Computed values

Formula	Case	Functional	Remark	Result
chlorine interstitial (Cl_i) in a-In-Ga-Zn-O with In:Ga:Zn = 1:3:2	at a site where it rests at charge -1 as a chloride ion, with Cl bonded to Ga at 2.52 Å, Ga at 2.59 Å, Zn at 2.67 Å, Fermi level at the conduction band minimum, against ½Cl2	HISS	a learned potential made the glass; not checked against measurements; one site in one model	charged-state formation energy (q = -1) -1.41 eV
AlH(iPr-amd) adsorbed on Cu(111)	iPr-amd: N,N'-diisopropylacetamidinate	rev-vdW-DF2	this method missed its lab check	formation energy relative to Al(s), CH4(g), NH3(g) and H2(g) 4.33 eV
CH2C(C)NCHC adsorbed on the Ni (111) facet	-	r²SCAN+rVV10//rev-vdW-DF2	the same calculation in rev-vdW-DF2 missed its lab check	E_form (ref. CH4(g), NH3(g), H2(g)) 7.88 eV
CH2NCH2/NiSi(111) with mixed Ni/Si termination	-	optB88-vdW//rev-vdW-DF2	the same calculation in rev-vdW-DF2 missed its lab check	E_form (ref. CH4(g), NH3(g), H2(g)) 1.14 eV
CH2CNHCH adsorbed on Co/Si-terminated CoSi(100)	-	RPBE//rev-vdW-DF2	the same calculation in rev-vdW-DF2 missed its lab check	E_form (ref. CH4(g), NH3(g), H2(g)) 4.70 eV
CH3CH adsorbed on Mo(111)	-	RPBE//rev-vdW-DF2	the same calculation in rev-vdW-DF2 missed its lab check	formation energy w.r.t. CH4(g) + H2(g) 1.85 eV
HfHNCl/HfN(100) with mixed Hf/N termination	-	RPBE//rev-vdW-DF2	the same calculation in rev-vdW-DF2 missed its lab check	formation energy relative to Hf(s), HCl(g), NH3(g) and H2(g) -2.69 eV
Sc(MeCp)2 adsorbed on Al/Sc-terminated Al3Sc(111)	-	rev-vdW-DF2	this method missed its lab check	formation energy w.r.t. Sc(s) + CH4(g) + H2(g) 8.93 eV
CFCO adsorbed on the Ru (0001) facet	-	optB88-vdW//rev-vdW-DF2	the same calculation in rev-vdW-DF2 missed its lab check	formation energy relative to H2O(g), CH4(g), HF(g) and H2(g) 3.11 eV
Cl_i in a-Ga-Zn-O (Ga:Zn = 1:5)	at a site where it rests at charge -1 as a chloride ion, with Cl bonded to Zn at 2.38 Å, Zn at 2.42 Å, Zn at 2.57 Å, Zn at 2.74 Å, Fermi level at the conduction band minimum, against ½Cl2	HISS	a learned potential made the glass; not checked against measurements; one site in one model; includes a lasting rearrangement of the glass	charged-state formation energy (q = -1) -2.17 eV
RuO adsorbate on RuAl(100), Al-terminated	-	RPBE//rev-vdW-DF2	the same calculation in rev-vdW-DF2 missed its lab check	formation energy w.r.t. Ru(s) + H2O(g) + H2(g) 0.85 eV
near-interfacial S-vacancy defect in a stack of hexagonal BN on single-layer MoS2	1.5 Å into the monolayer MoS2 from interface 2, at a site bonded to 3 Mo, Fermi level at the VBM of monolayer MoS2, against orthorhombic S8	r²SCAN+rVV10	one site in one model; not converged with the cell's size; not checked against measurements	ΔH_f (q = -2) 6.46 eV
Si(CH3)2(CHCH2) adsorbed on θ-CuAl2(001) with Al termination	-	r²SCAN+rVV10//rev-vdW-DF2	the same calculation in rev-vdW-DF2 missed its lab check	E_form (ref. CH4(g), SiH4(g), H2(g)) 1.83 eV
interstitial O2 in a-InGaZnO with In:Ga:Zn = 1:2:1	void-adjacent site, q = 0 geometry: triplet O2, no metal bond on one O, d(O–Zn) = 2.32 Å for the other, E_F = E_CBM, referenced to gas-phase O2	DD-PBE0	a learned potential made the glass; not checked against measurements, and a related check on crystals missed; without dispersion; one site in one model	charged-state formation energy (q = 0) 1.61 eV; charged-state formation energy (q = -1) 0.14 eV; charged-state formation energy (q = -2) -0.80 eV
C2 bound to the Si-terminated (210) face of HfSi (unit cell with b < c < a)	-	optB88-vdW//rev-vdW-DF2	the same calculation in rev-vdW-DF2 missed its lab check	formation energy w.r.t. CH4(g) + H2(g) 3.30 eV
NH2 adsorbed on N-precovered Rh(111) with 6.0 N atoms per nm²	in-plane cell area 1.01 nm²	rev-vdW-DF2	this method missed its lab check on clean surfaces; the layer has a lower arrangement that the search missed	formation energy w.r.t. NH3(g) + H2(g) -0.32 eV; coverage-induced change in adsorption energy from the clean surface (positive if weaker) 0.17 eV
NH2 adsorbate on CoSi2(111), Si-terminated	-	RPBE//rev-vdW-DF2	the same calculation in rev-vdW-DF2 missed its lab check	formation energy w.r.t. NH3(g) + H2(g) -0.41 eV
SiBrCl2 adsorbed on Si-terminated TaSi2(10-12)	-	r²SCAN+rVV10//rev-vdW-DF2	the same calculation in rev-vdW-DF2 missed its lab check; some starts fell apart, so it may be short-lived	formation energy relative to HCl(g), SiH4(g), HBr(g) and H2(g) -3.40 eV
near-interface Si vacancy in Si4O5N2/Si(001)	on the Si side, 3.3 Å from interface 2, site with 4 Si nearest neighbors, Fermi level at the Si valence band maximum, Si reservoir	HSE06	one site in one model; includes a wider rearrangement of the stack; the carrier is trapped on other atoms nearby; not converged with the cell's size; not checked against measurements	ΔH_f (q = +1) 2.58 eV
O_i in a-In-Zn-O (In:Zn = 1:3)	at a site where it rests at charge 0 as a peroxide ion, with O bonded to Zn at 2.06 Å, Zn at 2.06 Å, In at 2.40 Å, and O bonded to Zn at 1.96 Å, Zn at 2.16 Å, Zn at 2.24 Å, Fermi level at the conduction band minimum, against ½O2	HISS	a learned potential made the glass; not checked against measurements, and a related check on crystals missed; one site in one model; includes a lasting rearrangement of the glass	charged-state formation energy (q = -2) -1.56 eV
F_O defect in melt-quenched amorphous InGaZnO4 (quench rate: 3 K/ps)	threefold O site in the pristine host with Ga at 1.84 Å and In at 2.06 and 2.12 Å, E_F = E_C, ½F2 and ½O2 as references	HSE06	a learned potential made the glass; not checked against measurements; one site in one model	charged-state formation energy (q = +1) -0.58 eV; charged-state formation energy (q = -1) 1.03 eV
chlorine interstitial (Cl_i) in a-In-Ga-Zn-O with In:Ga:Zn = 3:1:1	form at this site for q = -1: chloride ion, bonds: Cl–Ga 2.35 Å and Cl–Ga 2.68 Å, E_C − E_F = 0 eV, reference: ½Cl2	HISS	a learned potential made the glass; not checked against measurements; one site in one model	charged-state formation energy (q = -1) -0.15 eV
F on O's site in amorphous In-Ga-Zn oxide (In:Ga:Zn = 5:1:3)	at an O site originally bonded to Zn at 1.90 Å, Zn at 2.10 Å, In at 2.11 Å, In at 2.15 Å, Fermi level at the conduction band minimum, against ½F2 and ½O2	HSE06	a learned potential made the glass; not checked against measurements; one site in one model	charged-state formation energy (q = +1) -1.23 eV; charged-state formation energy (q = -1) 1.56 eV
N on O's site in amorphous In-Ga oxide (In:Ga = 1:1)	at an O site originally bonded to Ga at 1.90 Å, Ga at 1.92 Å, In at 2.24 Å, Fermi level at the conduction band minimum, against ½N2 and ½O2	DD-PBE0	a learned potential made the glass; not checked against measurements, and a related check on crystals missed; a single hole may be bound too weakly; one site in one model; may include the glass's own relaxation	charged-state formation energy (q = 0) 4.32 eV
Cl on O's site in amorphous In-Zn oxide (In:Zn = 1:5)	at an O site originally bonded to Zn at 1.96 Å, Zn at 1.98 Å, Zn at 2.00 Å, In at 2.23 Å, Fermi level at the conduction band minimum, against ½Cl2 and ½O2	DD-PBE0	a learned potential made the glass; not checked against measurements; one site in one model; includes a lasting rearrangement of the glass	charged-state formation energy (q = -1) 4.33 eV
O vacancy near the SiO2/Si0.5Ge0.5(001) interface, Si0.5Ge0.5 coherently strained to Si	SiO2 (amorphous), 2.7 Å in from interface 1, site with silicon coordination 2, μ_e at the Si0.5Ge0.5 valence band top, energy referred to O2 molecules	HISS	one site in one model; not checked against measurements	ΔH_f (q = +1) 9.09 eV; ΔH_f (q = 0) 5.90 eV
SiH3SiH2 adsorbate on Mo3Si(110), Si-terminated	-	rev-vdW-DF2	this method missed its lab check; an adsorbate has partly split	formation energy w.r.t. SiH4(g) + H2(g) -1.93 eV
interstitial O near the interface of amorphous SiO2 on amorphous InGaZnO4	6.2 Å into the amorphous InGaZnO4 from interface 2, bonded to 1 In + 1 O + 1 Zn at charge +2, bonded to 2 Ga + 1 In + 1 Zn at charge -2, Fermi level at the VBM of amorphous InGaZnO4, against O2 molecules	r2SCAN	one site in one model; not converged with the cell's size; an unsure charge correction; not checked against measurements	ΔH_f (q = +2) 0.43 eV
cyclic CH2CHCHCHCHCH adsorbed on the Si-terminated TiSi(210) surface (lattice parameters b < c < a)	-	rev-vdW-DF2	this method missed its lab check	formation energy w.r.t. CH4(g) + H2(g) 5.89 eV
F_i in a-In-Zn-O (In:Zn = 1:1)	site of a threefold-coordinated fluoride anion at charge -1, F bound to Zn at 2.04 and 2.09 Å and In at 2.16 Å, E_F at the bottom of the conduction band, ½F2 reference	r2SCAN	a learned potential made the glass; not checked against measurements; one site in one model; includes a lasting rearrangement of the glass	charged-state formation energy (q = -1) -3.06 eV
BO adsorbed on the Ir (111) facet	-	RPBE//rev-vdW-DF2	the same calculation in rev-vdW-DF2 missed its lab check	E_form (ref. BH3(g), H2O(g), H2(g)) -1.67 eV
SiCl2OCH(CH3)2/Ti5Si3(0001) with mixed Si/Ti termination	-	optB88-vdW//rev-vdW-DF2	the same calculation in rev-vdW-DF2 missed its lab check; the program warned about an electronic state	formation energy w.r.t. CH4(g), H2O(g), SiH4(g), HCl(g) and H2(g) -3.44 eV